Simulation summary

When the (010) surface of Ga3Al2N2Sb3 [Cm] (5.7 Å film) is calculated with DFT-r2SCAN, the mean distance to the nearest neighbour is 2.186 Å, the distance between the film's outermost nuclei is 4.950 Å and the shortest distance between two atoms is 1.825 Å. When the (10-10) surface of Ti5Co7 [P-3m1] (12.4 Å film) is calculated with DFT-PBEsol, the mean distance to the nearest neighbour is 2.394 Å, the distance between the film's outermost nuclei is 11.08 Å and the shortest distance between two atoms is 2.217 Å. We ran DFT-r2SCAN on the (110) surface of TiTa2NbC4 [P4mm] (11.0 Å film) and found that its mean distance to the nearest neighbour is 2.144 Å, its distance between the film's outermost nuclei is 9.047 Å and its shortest distance between two atoms is 2.077 Å. We ran r²SCAN+D3(BJ) on a 2D sheet of scandium bromide [R-3] (3 layers) and found that its mean distance to the nearest neighbour is 2.647 Å, its height between the outermost atoms is 15.59 Å and its mean spacing of the layers is 6.268 Å. We ran DFT-HSE06 on the (11-20) surface of KLiMnCl6 [P312] (6.2 Å film) and found that its mean distance to the nearest neighbour is 2.411 Å, its distance between the film's outermost nuclei is 5.758 Å and its shortest distance between two atoms is 2.221 Å. When a 2D sheet of HfTaS2Se2 [Cm] (1 layer) is calculated with r²SCAN+D3(BJ), the mean distance to the nearest neighbour is 2.528 Å, the height between the outermost atoms is 3.096 Å, the lattice constant a is 3.547 Å and the lattice constant b is 6.172 Å. When the (111) surface of iron [Fm-3m] (7.9 Å film) is calculated with DFT-PBEsol, the mean distance to the nearest neighbour is 2.400 Å, the distance between the film's outermost nuclei is 5.884 Å and the shortest distance between two atoms is 2.394 Å. When the (11-20) surface of ordered In0.8Ga0.2As [R3m] (8.5 Å film) is calculated with DFT-r2SCAN, the mean distance to the nearest neighbour is 2.570 Å, the distance between the film's outermost nuclei is 7.085 Å and the shortest distance between two atoms is 2.426 Å. When the (110) surface of Mg3VRh4 [P4/mmm] (8.6 Å film) is calculated with DFT-r2SCAN, the mean distance to the nearest neighbour is 2.573 Å, the distance between the film's outermost nuclei is 6.799 Å and the shortest distance between two atoms is 2.395 Å. We ran DFT-HSE06 on the (010) surface of Ca2CdAs2 [Cmc21] (16.2 Å film) and found that its mean distance to the nearest neighbour is 2.783 Å, its distance between the film's outermost nuclei is 14.27 Å and its shortest distance between two atoms is 2.611 Å. We ran DFT-r2SCAN on the (001) surface of Ti2CuAl [P21/m] (7.5 Å film) and found that its mean distance to the nearest neighbour is 2.614 Å, its distance between the film's outermost nuclei is 5.459 Å and its shortest distance between two atoms is 2.536 Å. We ran DFT-r2SCAN on the (100) surface of Pd8AgZn2 [C2/m] (6.5 Å film) and found that its mean distance to the nearest neighbour is 2.594 Å, its distance between the film's outermost nuclei is 5.399 Å and its shortest distance between two atoms is 2.501 Å. When the (11-20) surface of ordered BaPd3Ga0.5Al0.5 [R-3] (13.3 Å film) is calculated with DFT-PBEsol, the mean distance to the nearest neighbour is 2.582 Å, the distance between the film's outermost nuclei is 12.82 Å and the shortest distance between two atoms is 2.422 Å. When a 2D sheet of zirconium tungstate [P-3m1] (1 layer) is calculated with rVV10, the mean distance to the nearest neighbour is 1.813 Å, the height between the outermost atoms is 7.031 Å and the lattice constant a is 5.978 Å. When the (100) surface of SrNiAgGe [P4/nmm] (5.9 Å film) is calculated with DFT-PBEsol, the mean distance to the nearest neighbour is 2.582 Å, the distance between the film's outermost nuclei is 5.406 Å and the shortest distance between two atoms is 2.292 Å. We ran DFT-r2SCAN on the (11-20) surface of ordered Ga0.75Al0.25As [P3m1] (6.0 Å film) and found that its mean distance to the nearest neighbour is 2.431 Å, its distance between the film's outermost nuclei is 4.426 Å and its shortest distance between two atoms is 2.402 Å. We ran DFT-PBEsol on a (100) film of AgZn2GaS4 (about 11 Å thick ({110} on the underlying tetragonal axes), with O for the outermost S) and found that its mean distance to the nearest neighbour is 2.140 Å, its height between the outermost atoms is 10.05 Å and its distance from a replaced site to the nearest atom of the rest of the film is 1.782 Å. We ran DFT-r2SCAN on the (001) surface of TiPtAu [P4/nmm] (8.5 Å film) and found that its mean distance to the nearest neighbour is 2.714 Å, its distance between the film's outermost nuclei is 7.116 Å and its shortest distance between two atoms is 2.676 Å. We ran DFT-r2SCAN on the (10-11) surface of trititanium aluminide [P63/mmc] (10.1 Å film) and found that its mean distance to the nearest neighbour is 2.753 Å, its distance between the film's outermost nuclei is 9.435 Å and its shortest distance between two atoms is 2.700 Å. When the (11-20) surface of RuCo3Cu [R3m] (3.8 Å film) is calculated with DFT-PBEsol, the mean distance to the nearest neighbour is 2.334 Å, the distance between the film's outermost nuclei is 2.432 Å and the shortest distance between two atoms is 2.190 Å. When the (010) surface of AgSn2Se3 [Immm] (8.6 Å film) is calculated with DFT-r2SCAN, the mean distance to the nearest neighbour is 2.781 Å, the distance between the film's outermost nuclei is 5.718 Å and the shortest distance between two atoms is 2.597 Å. When the (110) surface of Ir4RhAl5 [P4/mmm] (8.5 Å film) is calculated with DFT-r2SCAN, the mean distance to the nearest neighbour is 2.538 Å, the distance between the film's outermost nuclei is 6.600 Å and the shortest distance between two atoms is 2.491 Å. When the (0001) surface of CrPd3Cu3 [P63/m] (8.8 Å film) is calculated with DFT-PBEsol (remark: not the ground state), the mean distance to the nearest neighbour is 2.544 Å, the distance between the film's outermost nuclei is 6.601 Å and the shortest distance between two atoms is 2.537 Å. We ran DFT-HSE06 on the (010) surface of SrCa5S6 [C2/m] (6.0 Å film) and found that its mean distance to the nearest neighbour is 2.819 Å, its distance between the film's outermost nuclei is 4.119 Å and its shortest distance between two atoms is 2.775 Å. When the (100) surface of Rh2Pt [I4/mmm] (4.1 Å film) is calculated with DFT-r2SCAN, the mean distance to the nearest neighbour is 2.550 Å, the distance between the film's outermost nuclei is 2.843 Å and the shortest distance between two atoms is 2.399 Å. We ran DFT-r2SCAN on the (101) surface of Ti5In4Al [P4/mmm] (11.6 Å film) and found that its mean distance to the nearest neighbour is 2.818 Å, its distance between the film's outermost nuclei is 10.93 Å and its shortest distance between two atoms is 2.600 Å. When a film with its surfaces parallel to the (11-20) planes of PdNi (about 8 Å thick, with Fe for the outermost Pd) is calculated with DFT-PBEsol, the mean distance to the nearest neighbour is 2.386 Å, the height between the outermost atoms is 6.287 Å and the distance from a replaced site to the nearest atom of the rest of the film is 2.334 Å. When the (010) surface of M-type gadolinium tantalate [C2/c] (16.5 Å film) is calculated with DFT-PBEsol, the mean distance to the nearest neighbour is 1.948 Å, the distance between the film's outermost nuclei is 15.71 Å and the shortest distance between two atoms is 1.842 Å. We ran DFT-r2SCAN on the (11-20) surface of ScPdGa [P-6m2] (10.9 Å film) and found that its mean distance to the nearest neighbour is 2.625 Å, its distance between the film's outermost nuclei is 9.106 Å and its shortest distance between two atoms is 2.481 Å. We ran DFT-r2SCAN on the (110) surface of TaPt [P4/mmm] (13.8 Å film) and found that its mean distance to the nearest neighbour is 2.777 Å, its distance between the film's outermost nuclei is 11.94 Å and its shortest distance between two atoms is 2.745 Å. When the (11-20) surface of ordered Sn0.2Ge0.8Se0.4Te0.6 [R3m] (4.1 Å film) is calculated with DFT-HSE06, the mean distance to the nearest neighbour is 2.681 Å, the distance between the film's outermost nuclei is 2.139 Å and the shortest distance between two atoms is 2.522 Å. When the (010) surface of KGeF2Cl [P21/m] (8.8 Å film) is calculated with DFT-HSE06, the mean distance to the nearest neighbour is 2.101 Å, the distance between the film's outermost nuclei is 8.668 Å and the shortest distance between two atoms is 1.811 Å.